Calculated properties

β-Ag$_2$Te (space group P2$_1$/c), (0 0 1) slab, 15.5 Å thick; r2SCAN+D3(BJ) (remark: doubtful: it includes the strain energy of another functional's geometry); E$_{surf}$: 0.6 J m⁻²
alpha-SnO (space group P4/nmm), sheet, 2 layers; PBEsol+D3; calculated lowest direct band-gap energy E$_{dir}$: 2.066 eV [observed: bulk SnO (P4/nmm): smallest direct gap = 2.27 eV]
HfSi$_2$Ti (space group Pmc2$_1$), (0 1 0) slab, 5.1 Å thick; PBE; average nearest-neighbor distance: 2.521 Å; vertical distance between the film's topmost and bottommost nuclei: 4.291 Å; shortest interatomic distance d$_{min}$: 2.398 Å
In$_2$Zn (space group I4/mcm), (1 0 1) slab, 6.3 Å thick; PBEsol; E$_{surf}$: 0.6 J m⁻²